| Crystal | Symmetry | System | Theory | V/N [Å^3/atom] |
|---|---|---|---|---|
| Ga5InAsSb5 | P3m1 | +2.4% uniaxial strain along [0001] | AM05 | 29.2 |